Calculated properties

PBE0@PBE gives GeAl2SnO6 (R3) a calculated band gap of 2.89 eV.
PBE gives SnZnMgSe4 (C2/m) a calculated band gap of 0.16 eV.